{"compound": "CdCoCr4O8", "space_group": "F-43m", "method": "PBE+U", "largest spin moment on one atom [μB]": 2.970}